With PET-OMat-S (machine-learned potential), we obtain for Ag2InAlSe4 (I-4) an enthalpy of formation of -0.5 eV atom⁻¹.
With optB88-vdW, we obtain for cubic ordered HgTe0.25Se0.75 (#215) an enthalpy of formation of -0.2 eV atom⁻¹.
Calculations on tetragonal ScNaF4 (#123) with rev-vdW-DF2 yield an enthalpy of formation of -3.6 eV atom⁻¹.
With SCAN+rVV10, we obtain for monoclinic Mo3S2SeTe3 (#8) (remark: doubtful: it includes the strain energy of another functional's geometry) an enthalpy of formation of -0.6 eV atom⁻¹.
Calculations on monoclinic Sn3Ge3SiC (#6) with optB88-vdW (remark: doubtful: it includes the strain energy of another functional's geometry) yield an enthalpy of formation of 0.4 eV atom⁻¹.
With SevenNet-0 (machine-learned potential), we obtain for Nb8Mn (I4/mmm) an enthalpy of formation of 0.0 eV atom⁻¹.
Calculations on hexagonal Co9Ni2Ir (#189) with SOGGA11 yield an enthalpy of formation of 0.0 eV atom⁻¹.
Calculations on tetragonal Ag2ZnSnTe4 (#82) with SevenNet-l3i5 (machine-learned potential) yield an enthalpy of formation of -0.2 eV atom⁻¹.
Calculations on tetragonal LiSr2BiO (#123) with SevenNet-0+D3(BJ) (machine-learned potential) yield an enthalpy of formation of -1.6 eV atom⁻¹.
With PET-OMat-S (machine-learned potential), we obtain for monoclinic InPS (#11) an enthalpy of formation of -0.3 eV atom⁻¹.
With HSE06 hybrid DFT, we obtain for cubic RuCu7 (#225) (remark: doubtful: it includes the strain energy of another functional's geometry) an enthalpy of formation of 0.2 eV atom⁻¹.
Calculations on tetragonal Ti5TaSb2 (#115) with DFT (PBEsol) yield an enthalpy of formation of -0.4 eV atom⁻¹.